Calculations on trigonal GeSiCSn (11$\bar{2}$0) (space group P3m1, No. 156) (3.7 Å thick layer) with PBEsol yield a VBM depth below vacuum of 4.8 eV.
Calculations on trigonal HgCd$_2$Se$_2$S (space group P3m1, No. 156) with PBEsol0 yield a computed band gap E$_g$ of 1.2 eV.
Calculations on vanadium replacing Pt (site 1 of 3) in a sheet of ordered PtS$_{0.25}$Se$_{1.75}$ (sublattice concentration 1/8) with PBE (remark: doubtful) yield a conduction band minimum below the vacuum level of 4.6 eV.
Calculations on chalcopyrite GaCuSe$_2$ (110) (space group I$\bar{4}$2d, No. 122) (10.0 Å thick layer) with PBE yield a specific surface energy of 0.3 J m-2.